DFT results

| Compound | Space group | System | Functional | Lattice constant a [Å] | Lattice constant b [Å] | Lattice constant c [Å] | Mean distance from the doped site to its 4 nearest neighbours [Å] | Change in volume per atom [%] |
|---|---|---|---|---|---|---|---|---|
| Ga3AlAs4 | Amm2 | Ge substituting for Al, 1 in 4 | GGA-PBE | 4.108 | 8.152 | 11.54 | 2.548 | 1.126 |